Computed values

According to B3LYP-D4/C-PCM, the acid-hydrolysis transition state for the Ti-O bond of Ti(OH)₃-OTi(OH)₃ (TiO₂ cluster) with H₃O⁺ in water (no further explicit waters, etchant at 1 mol/L, hydrolysis; at this point: Ti-O breaks and H transfer) has a Ti-O distance (bond to the leaving group) of 2.959 Å and a magnitude of the imaginary frequency of 52 cm-1.